DFT (r2SCAN) gives rhombohedral Sc2Pd6B (R-3m, No. 166) a bulk modulus of 166 GPa. DFT (r2SCAN) predicts that monoclinic BaHf6Ta2Sb4S24 (C2/m, No. 12) has a bulk modulus of 21 GPa.